DFT results

Mn5V4Ti [P4/mmm, tetragonal] by r2SCAN meta-GGA → real part of the relative permittivity at 633 nm 4.8, imaginary relative permittivity (2nk) at 633 nm 18
NiRhSi2 [P4mm] by r2SCAN meta-GGA → ρλ along the worst axis 14.3 ×10⁻¹⁶ Ω m²